formula	space group	theory	volume [Å³/atom]
tetragonal Sm2Pt2Hg	P4/mbm, #127	r²SCAN	22.8
monoclinic Ga3AlO6	Cm, #8	r2SCANh	10.1